AsGa4InSb4 (R3m), neutral As-on-Sb antisite defect (As(Sb)) (site 4 of 4), 30-atom cell, from the pure elements by DFT-r2SCAN -> defect formation energy -0.21 eV
Se8Sn2TiZr (P3m1), neutral Se vacancy (V(Se)) (site 8 of 8), 48-atom cell, from the pure elements by r²SCAN+D3(BJ)-ATM -> defect formation energy 3.66 eV
Na3NbSe4 (I-43m), neutral Na vacancy (V(Na)), 32-atom cell, from the pure elements by DFT-r2SCAN -> defect formation energy 2.91 eV
CsI2K2ORb (I4mm), neutral Rb vacancy (V(Rb)), 35-atom cell, from the pure elements by DFT-r2SCAN -> defect formation energy 2.16 eV